Computed values

CCSD(T)//ωB97X-D3(BJ) predicts that the gas-phase dissociation TiCpH3 → TiCpH2 + H (remark: not checked against measurements; some of this molecule's thresholds have a large triples correction) has a BDE at 0 K of 2.48 eV.
B2GP-PLYP-D3(BJ)//ωB97X-D3(BJ) gives the gas-phase dissociation Fe(C2H4)(CO)3 → Fe(CO)3 + C2H4 (remark: not checked against measurements; a ground state's spin is unsure; spin-contaminated) a BDE at 0 K of 0.85 eV.
PBE0-D3(BJ)//ωB97X-D3(BJ) predicts that the gas-phase dissociation Me2CO → CH3C(O)CH2 + H (parent molecule: acetone) (remark: not checked against measurements) has a BDE at 0 K of 3.94 eV.
r²SCAN-D4//ωB97X-D3(BJ) gives the gas-phase dissociation SiMe2(SiMe3) → SiMe(SiMe3) + CH3 (remark: not checked against measurements) a BDE at 0 K of 3.04 eV.
PBE0-D3(BJ)//ωB97X-D3(BJ) gives gas-phase PbF4 fragmenting into PbF3 and atomic fluorine (remark: not checked against measurements) a BDE at 0 K of 2.87 eV.
B2GP-PLYP-D3(BJ)//ωB97X-D3(BJ) predicts that the gas-phase dissociation NbCl5(AsH3) → NbCl4(AsH3) + Cl (remark: not checked against measurements) has a BDE at 0 K of 3.07 eV.
r²SCAN-D4//ωB97X-D3(BJ) gives the gas-phase dissociation AlH3(NEtMe2) → AlH3 + NEtMe2 (remark: not checked against measurements) a BDE at 0 K of 1.37 eV.
r²SCAN-D4//ωB97X-D3(BJ) gives the gas-phase dissociation MgH(OEt) → Mg(OEt) + H (remark: not checked against measurements) a BDE at 0 K of 2.82 eV.
CCSD(T)//ωB97X-D3(BJ) gives the gas-phase dissociation Si(nPr)Cl3 → SiCl3 + nPr (remark: not checked against measurements) a BDE at 0 K of 3.94 eV.
ωB97M-V//ωB97X-D3(BJ) predicts that the gas-phase dissociation SiClBr → SiCl + Br (remark: not checked against measurements) has a BDE at 0 K of 3.75 eV.
ωB97M-V//ωB97X-D3(BJ) predicts that the gas-phase dissociation GaMe2(CF3) → GaMe2 + CF3 (remark: not checked against measurements) has a BDE at 0 K of 3.35 eV.
r²SCAN-D4//ωB97X-D3(BJ) predicts that the gas-phase dissociation BCl3(PMe3) → BCl3 + PMe3 (remark: not checked against measurements) has a BDE at 0 K of 1.31 eV.
PBE0-D3(BJ)//ωB97X-D3(BJ) gives the gas-phase dissociation HNsBu2 → CH3CH2CH(CH3)NHC(CH3)CH2CH3 + H (parent molecule: di-sec-butylamine) (remark: not checked against measurements) a BDE at 0 K of 3.61 eV.
PBE0-D3(BJ)//ωB97X-D3(BJ) gives the gas-phase dissociation SiCl2(OMe) → SiCl(OMe) + Cl (remark: not checked against measurements) a BDE at 0 K of 2.85 eV.
B2GP-PLYP-D3(BJ)//ωB97X-D3(BJ) predicts that the gas-phase dissociation FeCpMe(CO) → FeCp(CO) + CH3 (remark: not checked against measurements; spin-contaminated) has a BDE at 0 K of 2.21 eV.
CCSD(T)//ωB97X-D3(BJ) predicts that the gas-phase dissociation GaH2(OMe) → GaH(OMe) + H (remark: not checked against measurements) has a BDE at 0 K of 3.40 eV.
ωB97M-V//ωB97X-D3(BJ) predicts that the gas-phase dissociation SnCl(OMe) → Sn(OMe) + Cl (remark: not checked against measurements) has a BDE at 0 K of 4.18 eV.
B2GP-PLYP-D3(BJ)//ωB97X-D3(BJ) gives the gas-phase dissociation Ru(Me-amd) → Ru + Me-amd (Me-amd: N,N'-dimethylacetamidinato) (remark: not checked against measurements; a ground state's spin is unsure; an atom's spin-orbit lowering may be too small) a BDE at 0 K of 2.97 eV.
r²SCAN-D4//ωB97X-D3(BJ) gives the unimolecular gas-phase decomposition of V(SiH3)3 to V(SiH3)2 + SiH3 (remark: not checked against measurements) a BDE at 0 K of 1.65 eV.
ωB97M-V//ωB97X-D3(BJ) gives the gas-phase dissociation InMe2(OH2) → InMe2 + H2O (remark: not checked against measurements) a BDE at 0 K of 0.30 eV.
ωB97M-V//ωB97X-D3(BJ) predicts that the unimolecular gas-phase decomposition of W(C6H6)(CO)3 to W(C6H6)(CO)2 + CO (remark: not checked against measurements) has a BDE at 0 K of 2.47 eV.
ωB97M-V//ωB97X-D3(BJ) gives the gas-phase dissociation TiCl3(NSi2H6) → TiCl3 + NSi2H6 (remark: not checked against measurements) a BDE at 0 K of 3.56 eV.
B2GP-PLYP-D3(BJ)//ωB97X-D3(BJ) predicts that the gas-phase dissociation IrMeCl → IrCl + CH3 (remark: not checked against measurements; a ground state's spin is unsure) has a BDE at 0 K of 2.68 eV.
ωB97M-V//ωB97X-D3(BJ) predicts that the gas-phase dissociation GeCl3(OPh) → GeCl2(OPh) + Cl (remark: not checked against measurements) has a BDE at 0 K of 3.86 eV.
B2GP-PLYP-D3(BJ)//ωB97X-D3(BJ) predicts that the gas-phase dissociation Se(vinyl) → Se + C2H3 (remark: not checked against measurements) has a BDE at 0 K of 3.16 eV.
B2GP-PLYP-D3(BJ)//ωB97X-D3(BJ) predicts that gas-phase LaHCl2 fragmenting into LaHCl and atomic chlorine (remark: not checked against measurements) has a BDE at 0 K of 5.29 eV.
B2GP-PLYP-D3(BJ)//ωB97X-D3(BJ) gives the gas-phase dissociation GeBrI → GeBr + I (remark: not checked against measurements) a BDE at 0 K of 2.77 eV.
B2GP-PLYP-D3(BJ)//ωB97X-D3(BJ) predicts that the gas-phase dissociation InCl2(dmae) → InCl(dmae) + Cl (dmae: 2-dimethylaminoethoxo) (remark: not checked against measurements) has a BDE at 0 K of 4.03 eV.
r²SCAN-D4//ωB97X-D3(BJ) predicts that the gas-phase dissociation BuPO3H2 → CH3CHCH2CH2P(O)(OH)2 + H (parent molecule: butylphosphonic acid) (remark: not checked against measurements) has a BDE at 0 K of 3.92 eV.
r²SCAN-D4//ωB97X-D3(BJ) gives the gas-phase dissociation ZrEtCl2 → ZrEtCl + Cl (remark: not checked against measurements; a ground state's spin is unsure) a BDE at 0 K of 5.36 eV.
CCSD(T)//ωB97X-D3(BJ) gives the gas-phase dissociation ZnEt(vinyl) → ZnEt + C2H3 (remark: not checked against measurements) a BDE at 0 K of 3.52 eV.
ωB97M-V//ωB97X-D3(BJ) predicts that the gas-phase dissociation InH(OEt) → InH + OEt (remark: not checked against measurements; a structure keeps a stray imaginary mode) has a BDE at 0 K of 1.75 eV.